First-principles data

Compound, Symmetry, System, Functional, Result
tetragonal Al₂AuCuSe₄, I4̄, at 2 GPa, PBE0, theoretical band gap 2.5 eV
orthorhombic NiCo₂Ru₃WTi, I2₁2₁2₁, at 8 GPa, BEEF-vdW, volume 13 Å³ per atom
tetragonal La₂AsN, P4/mmm, +1.2% uniaxial strain along [110], DFT (r2SCAN), volume 25 Å³ per atom
rhombohedral ordered Li₀.₅Na₀.₅PbCl₃, R3, R3 order with 38% unlike pairs, DFT (r2SCAN), density 4.072 g/cm³; mean distance to the nearest neighbour 2.705 Å; lattice constant a 7.097 Å; lattice constant c 36.86 Å
rhombohedral Ga₄CdAs₄Se, R3m, "+3% uniaxial strain along [11-20], other dimensions held", DFT (r2SCAN), "energy relative to the unstrained cell 7.489 meV/atom; uniaxial stress, positive in tension 3.436 GPa"
monoclinic CuPt₄NiCo₄, Cm, at 4.5 GPa, hybrid DFT (HSE06), theoretical band gap 0.0 eV
Au2Al2GeO6, C2/m, -, DFT-PBEsol, volume 12 Å³ per atom
orthorhombic ordered Zr₃Co₂Si₁.₅Ge₁.₅, Amm2, -, DFT (r2SCAN), density of states within about 0.4 eV of the Fermi level 0.741 states/eV per atom